Computed values

At the r²SCAN level, an O atom (bonded to 3 Ga at 1.82 to 1.93 Å) (the higher in coupling of 2 such) in amorphous ternary oxide containing gallium and zinc in a mole ratio of 5 to 1 (defect-free, quenched sample 3) (remark: such values missed their lab check; a learned potential made the glass) shows a quadrupole coupling C_Q of ¹⁷O of 5.69 MHz and a field-gradient asymmetry η of 0.05.
At the HSE06 on r²SCAN geometries level, an O atom (bonded to 3 Ga; 3.38 Å from the defect) at an O vacancy holding one H (charge +1; as H on metal; the missing O was bonded to 2 Ga and 1 Zn; nearest metals Ga at 1.7 Å, Zn at 1.8 Å, Ga at 3.0 Å, Zn at 3.3 Å and Ga at 3.5 Å) in amorphous Ga-Zn oxide (Ga:Zn = 2:1) (remark: such values missed their lab check; a learned potential made the glass) shows a quadrupole coupling C_Q of ¹⁷O of 6.16 MHz.
At the HSE06 on r²SCAN geometries level, an O atom (bonded to 2 In and 2 Ga at 1.85 to 2.33 Å) in amorphous 3:1:1 indium-gallium-zinc oxide (defect-free, quenched sample 8) (remark: such values missed their lab check; a learned potential made the glass) shows a quadrupole coupling C_Q of ¹⁷O of 2.03 MHz.
At the r²SCAN level, an O atom (bonded to 1 In and 2 Ga at 1.84 to 2.18 Å) (the higher in coupling of 2 such) in amorphous In-Ga oxide (In:Ga = 1:1) (defect-free, quenched sample 7) (remark: such values missed their lab check; a learned potential made the glass) shows a quadrupole coupling C_Q of ¹⁷O of 4.73 MHz and a field-gradient asymmetry η of 0.84.
At the r²SCAN level, an O atom (bonded to 2 In and 1 Ga; 3.74 Å from the defect) at an O vacancy with one H 2.3 Å away (charge -1; as H on metal; the missing O was bonded to 1 In and 2 Ga; the metals nearest to the vacant site are Ga at 1.7 Å, In at 1.7 Å, Ga at 2.2 Å, Zn at 3.2 Å and In at 3.2 Å) in amorphous 2:1:1 indium-gallium-zinc oxide (remark: such values missed their lab check; a learned potential made the glass; it may ionize in a larger cell; metals trap two of the electrons, and in HSE06 such forms are almost never as stable as charge +1) shows a quadrupole coupling C_Q of ¹⁷O of 5.16 MHz and a field-gradient asymmetry η of 0.68.
At the HSE06 on r²SCAN geometries level, an O atom (bonded to 3 Ga; 2.96 Å from the defect) at an O vacancy (charge +2; the missing O was bonded to 3 Ga; nearest metals Ga at 1.7 Å, Ga at 2.0 Å, Ga at 2.8 Å, Ga at 3.3 Å and Ga at 3.3 Å) in Ga2O3 in the amorphous phase (remark: such values missed their lab check; a learned potential made the glass; includes a lasting rearrangement of the glass) shows a quadrupole coupling C_Q of ¹⁷O of 4.50 MHz.
According to HSE06 on r²SCAN geometries, an O atom (bonded to 1 In and 2 Ga; 2.83 Å from the defect) (the higher in coupling of 2 such) at interstitial H (charge -1; as H on metal; nearest metals Ga at 1.6 Å, Zn at 2.7 Å, Ga at 3.1 Å, Ga at 3.2 Å and Zn at 3.3 Å) in amorphous 1:4:1 indium-gallium-zinc oxide (remark: such values missed their lab check; a learned potential made the glass; usually not the lowest form at this charge) has a quadrupole coupling C_Q of ¹⁷O of 4.92 MHz.
At the r²SCAN level, an O atom (bonded to 1 In and 3 Ga at 1.86 to 2.27 Å) in amorphous ternary oxide containing indium and gallium in a mole ratio of 1 to 2 (defect-free, quenched sample 4) (remark: such values missed their lab check; a learned potential made the glass) shows a quadrupole coupling C_Q of ¹⁷O of 3.14 MHz and a field-gradient asymmetry η of 0.85.
At the r²SCAN level, an O atom (bonded to 2 In and 1 Ga at 1.77 to 2.11 Å) in amorphous In-Ga oxide (In:Ga = 2:1) (defect-free, quenched sample 4) (remark: such values missed their lab check; a learned potential made the glass; the sign means little, as η is near 1) shows a quadrupole coupling C_Q of ¹⁷O of 5.03 MHz and a field-gradient asymmetry η of 0.90.
According to r²SCAN, an O atom (bonded to 2 In and 2 Zn at 1.96 to 2.16 Å) in amorphous ternary oxide containing indium and zinc in a mole ratio of 1 to 2 (defect-free, quenched sample 4) (remark: such values missed their lab check; a learned potential made the glass) has a quadrupole coupling C_Q of ¹⁷O of 0.76 MHz and a field-gradient asymmetry η of 0.75.
According to HSE06 on r²SCAN geometries, an O atom (bonded to 1 Ga and 4 Zn; to 4 Zn without the defect; 3.32 Å from the defect) at an O vacancy (charge 0; the missing O was bonded to 4 Zn; nearest metals Zn at 1.5 Å, Zn at 1.6 Å, Zn at 1.9 Å, Zn at 2.2 Å and Zn at 3.1 Å) in amorphous ternary oxide containing gallium and zinc in a mole ratio of 1 to 2 (remark: such values missed their lab check; a learned potential made the glass; the sign means little, as η is near 1) has a quadrupole coupling C_Q of ¹⁷O of -1.17 MHz.
According to LAK on r²SCAN geometries, an O atom (bonded to 1 In and 2 Ga; 2.99 Å from the defect) at an O vacancy (charge +2; the missing O was bonded to 2 Ga; nearest metals Ga at 2.7 Å, Ga at 2.7 Å, Ga at 2.9 Å, Ga at 2.9 Å and Ga at 3.4 Å) in amorphous In-Ga oxide (In:Ga = 1:5) (remark: such values missed their lab check; a learned potential made the glass; includes a lasting rearrangement of the glass) has a quadrupole coupling C_Q of ¹⁷O of 3.65 MHz.
According to HSE06 on r²SCAN geometries, an O atom (neighbours Ga at 1.80 Å (which has 4 O), In at 2.13 Å (5 O), In at 2.20 Å (5 O); 2.74 Å from the defect) at an O vacancy (charge 0; the missing O was bonded to 2 In and 2 Ga; nearest metals Ga at 1.8 Å, In at 1.9 Å, Ga at 2.4 Å, In at 2.6 Å and Ga at 3.4 Å) in low-density a-InGaZnO4 model with ρ = 5.53 g·cm⁻³ (remark: such values missed their lab check; a learned potential made the glass; the sign means little, as η is near 1) has a quadrupole coupling C_Q of ¹⁷O of 5.75 MHz and a field-gradient asymmetry η of 0.86.
At the r²SCAN level, an O atom (bonded to 2 In and 2 Zn at 1.99 to 2.17 Å) in amorphous ternary oxide containing indium and zinc in a mole ratio of 2 to 1 (defect-free, quenched sample 6) (remark: such values missed their lab check; a learned potential made the glass) shows a quadrupole coupling C_Q of ¹⁷O of -2.16 MHz and a field-gradient asymmetry η of 0.86.
According to r²SCAN, an O atom (bonded to 2 Ga and 2 Zn; to 2 Ga and 1 Zn without the defect; 3.81 Å from the defect) at an O vacancy (charge +2; the missing O was bonded to 1 Ga and 3 Zn; nearest metals Ga at 2.2 Å, Zn at 2.7 Å, Zn at 2.8 Å, Zn at 2.8 Å and Zn at 3.1 Å) in amorphous ternary oxide containing gallium and zinc in a mole ratio of 1 to 1 (remark: such values missed their lab check; a learned potential made the glass; includes a lasting rearrangement of the glass; the sign means little, as η is near 1) has a quadrupole coupling C_Q of ¹⁷O of 4.99 MHz and a field-gradient asymmetry η of 0.90.
According to HSE06 on r²SCAN geometries, an O atom (bonded to 3 In and 1 Zn; 2.49 Å from the defect) at an O vacancy (charge +2; the missing O was bonded to 3 In; nearest metals In at 2.3 Å, In at 2.4 Å, In at 2.5 Å, Zn at 3.2 Å and In at 3.4 Å) in amorphous 2:1:2 indium-gallium-zinc oxide (remark: such values missed their lab check; a learned potential made the glass; includes a lasting rearrangement of the glass) has a quadrupole coupling C_Q of ¹⁷O of 2.37 MHz.
At the HSE06 on r²SCAN geometries level, an O atom (bonded to 1 In and 2 Zn at 1.88 to 2.10 Å) in amorphous ternary oxide containing indium and zinc in a mole ratio of 1 to 3 (defect-free, quenched sample 6) (remark: such values missed their lab check; a learned potential made the glass) shows a quadrupole coupling C_Q of ¹⁷O of 2.98 MHz.
At the r²SCAN level, an O atom (bonded to 1 Ga and 2 Zn at 1.85 to 1.93 Å) in amorphous ternary oxide containing gallium and zinc in a mole ratio of 1 to 5 (defect-free, quenched sample 4) (remark: such values missed their lab check; a learned potential made the glass) shows a quadrupole coupling C_Q of ¹⁷O of 4.31 MHz and a field-gradient asymmetry η of 0.43.
According to LAK on r²SCAN geometries, an O atom (bonded to 2 In and 2 Ga; 3.49 Å from the defect) at an O vacancy holding one H (charge +1; as H on metal; the missing O was bonded to 1 In, 1 Ga and 2 Zn; nearest metals Zn at 1.9 Å, Zn at 2.0 Å, Ga at 2.1 Å, In at 2.4 Å and In at 3.3 Å) in amorphous In-Ga-Zn oxide (In:Ga:Zn = 2:3:1) (remark: such values missed their lab check; a learned potential made the glass) has a quadrupole coupling C_Q of ¹⁷O of 2.90 MHz.
At the LAK on r²SCAN geometries level, an O atom (bonded to 3 In and 1 Zn; 2.74 Å from the defect) at an O vacancy holding two H (charge 0; as two H on metals; the missing O was bonded to 3 In and 1 Ga; nearest metals Ga at 1.8 Å, In at 2.3 Å, In at 2.4 Å, In at 2.5 Å and In at 3.6 Å) in amorphous 10:1:1 indium-gallium-zinc oxide (remark: such values missed their lab check; a learned potential made the glass; includes a lasting rearrangement of the glass; the sign means little, as η is near 1) shows a quadrupole coupling C_Q of ¹⁷O of -1.14 MHz.
At the r²SCAN level, an O atom (bonded to 1 In, 1 Ga and 1 Zn at 1.80 to 2.10 Å) in amorphous In-Ga-Zn oxide (In:Ga:Zn = 1:2:1) (defect-free, quenched sample 5) (remark: such values missed their lab check; a learned potential made the glass) shows a quadrupole coupling C_Q of ¹⁷O of 4.62 MHz and a field-gradient asymmetry η of 0.88.
At the HSE06 on r²SCAN geometries level, an O atom (bonded to 3 In; 2.92 Å from the defect) at an O vacancy (charge +2; the missing O was bonded to 3 In and 1 Ga; nearest metals In at 2.4 Å, In at 2.5 Å, Ga at 2.6 Å, In at 2.8 Å and Zn at 3.4 Å) in amorphous In-Ga-Zn oxide (In:Ga:Zn = 5:1:6) (remark: such values missed their lab check; a learned potential made the glass) shows a quadrupole coupling C_Q of ¹⁷O of 6.40 MHz.
At the HSE06 on r²SCAN geometries level, an O atom (bonded to 4 Zn at 1.93 to 2.11 Å) in amorphous 1:3:6 indium-gallium-zinc oxide (defect-free, quenched sample 7) (remark: such values missed their lab check; a learned potential made the glass) shows a quadrupole coupling C_Q of ¹⁷O of 1.52 MHz.
At the HSE06 on r²SCAN geometries level, an O atom (bonded to 1 In and 3 Zn; 2.90 Å from the defect) at an O vacancy (charge +2; the missing O was bonded to 1 In and 2 Zn; nearest metals Zn at 2.1 Å, Zn at 2.1 Å, In at 2.5 Å, In at 3.4 Å and Zn at 3.5 Å) in amorphous In-Zn oxide (In:Zn = 1:1) (remark: such values missed their lab check; a learned potential made the glass) shows a quadrupole coupling C_Q of ¹⁷O of -2.44 MHz.